Calculated properties

compound & space group & theory & density of electronic states at ε$_F$ [per eV per atom] \\
\hline
Ca$_2$Pd$_3$Zn & R$\bar{3}$m, No. 166 & r²SCAN & 0.30 \\
Sc$_2$HfIr & Cmcm, No. 63 & r²SCAN & 0.79 \\
MgCoSn3 & C2/m & r²SCAN & 0.36 \\
W$_3$Mn$_{20}$C$_6$ & R$\bar{3}$m, No. 166 & r²SCAN & 0.61 \\
Sr$_2$CoScAsO$_3$ & P4/nmm, No. 129 & r²SCAN & 0.13 \\
ScZr2Mn9 & C2 & r²SCAN & 0.64 \\
Ca$_2$LaSc & P4mm, No. 99 & r²SCAN & 0.87 \\
Ni4Cu5 & I4/mmm & r²SCAN & 0.84 \\